Simulation summary

Within PBEsol ΔSCF on r2SCAN+rVV10 geometries, a surface Ir atom (bonded to H and 9 Ir; level with the adsorbate-free surface's top heavy atom; one of 4 alike) beside the adsorbed product of the step SiH3* → SiH2* + H* (earlier: SiH4 dissociates at its bond to H) on bare Ir(111) (coverage 0.98 per nm²) (remark: its lab check passed, but had no case like this; one H had left the Si atom beforehand, which the equation doesn't show; the product may have lower forms) is found to have an Ir 4f7/2 BE (vs. E_F, one-point calibration to experiment) of 60.37 eV and an Ir 4f7/2 CLS relative to the substrate component of -0.44 eV.